{"formula": "antipolar orthorhombic (Pbca) ZrO2 with La on 12.5% of the cation sites and Mo on 6.25% of the cation sites", "case": "stress-free, one quasi-random Zr26La4Mo2O64 cell", "xc": "r²SCAN", "remark": "not checked against measurements", "total energy relative to the ferroelectric orthorhombic phase (Pca21) [meV per formula unit]": 9.5}
{"formula": "tetragonal P42/nmc Hf0.5Zr0.5O2 with Sc substituting 3.12% of the cation sites and H substituting 1.56% of the anion sites", "case": "fully relaxed, single Zr16Hf15ScO63H SQS", "xc": "r²SCAN", "remark": "the same calculation in r2SCAN+rVV10 missed its lab check", "total energy relative to the ferroelectric orthorhombic phase (Pca21) [meV per formula unit]": 54.0}
{"formula": "antipolar orthorhombic (Pbca) ZrO2 doped with 6.25 cat.% Ho, charge-compensated by oxygen vacancies on 1.56% of the O sites", "case": "fully relaxed, single Zr30Ho2O63 SQS", "xc": "LDA", "remark": "not checked against measurements", "total energy relative to the ferroelectric orthorhombic phase (Pca21) [meV per formula unit]": -8.6}
{"formula": "tetragonal (P42/nmc) Hf0.5Zr0.5O2 with Al on 6.25% of the cation sites and F on 3.12% of the anion sites", "case": "stress-free, one quasi-random Hf15Zr15Al2O62F2 cell", "xc": "PBEsol", "remark": "the same calculation in r2SCAN+rVV10 missed its lab check", "total energy relative to the ferroelectric orthorhombic phase (Pca21) [meV per formula unit]": 22.4}